Calculated properties

Crystal & Symmetry & System & Method & Remark & Result \\
\hline
single Co adatom on Cu(100) with 0.25 ML Al substituted into the top layer & - & - & RPBE & not checked against measurements; the added element's arrangement is assumed & hopping barrier along the easiest diffusion direction 0.654 eV; adatom–surface atom exchange barrier, Eex 0.765 eV \\
polar orthorhombic ZrO2 (space group Pca2_1) with 3.12% of the cations replaced by In and 3.12% by Ta & - & 0 GPa, Zr30InTaO64 quasirandom supercell, single configuration & r²SCAN+rVV10 & - & ρ 6.218 g cm⁻³; effective phonon frequency of the polar modes 305 cm-1 \\
ferroelectric LiNbO3 & R3c & Cu on Li's site & DD-RSH-CAM & - & Cu–O nearest-neighbour bond length for charge +4 1.92 Å; displacement of Cu from the lattice site in charge state +4 0.15 Å; Cu–O nearest-neighbour bond length for charge +3 1.95 Å; displacement of Cu from the lattice site in charge state +3 0.20 Å; Cu–O nearest-neighbour bond length for charge +2 1.97 Å; displacement of Cu from the lattice site in charge state +2 0.22 Å \\
adsorbate-free Si(100) with tilted dimers in a p(2×2) arrangement & - & band of the antisymmetric C-H stretch of CH3 bonded to N (the lower in wavenumber of 2 such; 2 modes per cell) at the reacting site after the step SiMe3(NMe2) → SiMe3* + NMe2*, lateral cell size 1.2 nm² & rev-vdW-DF2 & not checked against measurements; the product may have lower forms & out-of-plane IR intensity per cell 27 km/mol \\
transfer of one hydrogen atom from N2H4* to the surface, leaving NH2NH*, on Ru(0001) initially covered with 1.3 EtCp groups/nm² & - & simulation cell of 1.59 nm² in the surface plane & rev-vdW-DF2 & this method missed its lab check on clean surfaces' barriers & reaction barrier measured from the adsorbed reactant 0.89 eV; transition-state energy relative to the separately adsorbed products 1.62 eV \\
amorphous WO3 with an OH density of 4.1 nm⁻², as a model of native W oxide & - & reaction O-H* + RuO4 → O* and (RuO4·H)*, lateral cell area: 1.46 nm² & r²SCAN+rVV10 & one patch of a glass that a learned potential made & interatomic distance across the newly formed H–O bond in the relaxed product 0.97 Å \\
amorphous InGaZnO4 & - & Zn atom (bonded to 5 O; 2.66 Å from the defect) at interstitial H (charge -1; as a hydroxyl; nearest metals Ga at 2.3 Å, Ga at 2.4 Å, Zn at 2.4 Å, In at 2.6 Å and Zn at 2.7 Å) & LAK on r²SCAN geometries & such values missed their lab check; a learned potential made the glass; it may ionize in a larger cell; metals trap two of the electrons, and in HSE06 such forms are almost never as stable as charge +1; includes a lasting rearrangement of the glass & ⁶⁷Zn NMR quadrupolar coupling parameter C_Q 22.6 MHz \\
aqueous-phase peracetic acid oxidation of the Ge-Si bond in a GeH2(OH)-SiH3 cluster representing SiGe & - & stepwise oxidative pathway, 1 M etchant, 3 added explicit waters & PBE0-D3(BJ)/SMD//B3LYP-D4 & this method missed its lab check; ωB97M-V's barriers for Ge and SiGe are far above those from measured etch rates & largest free energy barrier at 25 °C measured from the reactants or any preceding minimum 73.5 kJ/mol; log₁₀(k_TST/s⁻¹) per bond (25 °C, [etchant] = 1 M) -0.1 \\